formula, space group, functional, remark, hole effective mass (harmonic mean over directions) [m0]
nickel(II) niobate (NiNb2O6), P-421m, DFT-PBEsol, doubtful, 4.071